Computed values

crystal & space group & system & method & remark & computed lowest direct band-gap energy E_dir [eV] & lab value \\
\hline
Mg3Al2N4 & C2/c & under uniaxial strain of -3% in the [001] direction & PBE0 & - & 4.722 & - \\
Ga2CS & R3m & under uniaxial strain of +2% in the [0001] direction & r2SCAN+D3(BJ) & - & 1.575 & - \\
In2BiSe4 & P4/nnc & - & DFT (r2SCAN) & - & 2.047 & - \\
zinc-blende GaSb & F-43m & -1% biaxial strain in the (001) plane & DFT (LDA) & doubtful: the gap is so narrow that the bands may be crossed or inverted & 0.088 & unstrained GaSb (F-43m): band gap = 0.73 eV (298 K) \\
La2Ti2O7 (lanthanum dititanate) & Fd-3m & lattice parameters set to La2Zr2O7 values & DFT-PBE & - & 2.654 & unstrained La2Ti2O7 (monoclinic perovskite, P21): band gap = 3.8 eV \\
LiNbO3 & Pm-3m & - & GW (G₀W₀@LDA) & - & 3.734 & LiNbO3 (R3c): smallest direct gap = 4.0 eV (single crystal, 298 K, direct transition) \\
cubic gallium arsenide & - & - & hybrid DFT (HSE06) & - & 1.035 & band gap = 1.43 eV (sphalerite, at Γ) \\
Al3InP4 & P-43m & +1% (001) biaxial strain & GW (G₀W₀@PBE) & - & 2.181 & - \\